DFT results

Be<sub>2</sub>SrN<sub>2</sub>(101) surface (space group I4/mcm), 8.9 Å film by HSE06 → calculated band gap 2.7 eV
AuSnAs (space group C2), (100) surface, 10.0 Å film by PBEsol → calculated band gap 0.0 eV
Ti<sub>6</sub>SnGePt (space group P-6) by HISS → calculated band gap 0.0 eV
ordered Mg<sub>0.25</sub>Cd<sub>0.75</sub>S<sub>0.5</sub>Te<sub>0.5</sub>(010) surface (space group Cm), 6.5 Å film by HSE06 → calculated band gap 2.7 eV
Cs4RhO4 (space group C2/m), (010) surface, 9.9 Å film by HSE06 → calculated band gap 2.1 eV
Au<sub>2</sub>Rb<sub>4</sub>O(010) surface (space group C2/m), 8.7 Å film by HISS+SOC → calculated band gap 1.9 eV
RuRh2Ga3 (space group P-3m1), (10-10) surface, 3.7 Å film by PBEsol → calculated band gap 0.0 eV
In<sub>2</sub>PtZr (space group P4/mmm) by r2SCAN → calculated band gap 0.0 eV